First-principles data

Calculations on NbSn2 (Fddd, No. 70) with r²SCAN+rVV10 yield a work of adhesion W_ad on MgO(001) (r2SCAN+rVV10) of 0.57 J/m^2. Calculations on Cd2Ge2As3N (C2, No. 5) with r²SCAN+rVV10 yield a work of adhesion W_ad on MgO(001) (r2SCAN+rVV10) of 0.38 J/m^2 and a wetting ratio W_ad/2γ with MgO(001) (r²SCAN+rVV10) of 0.22.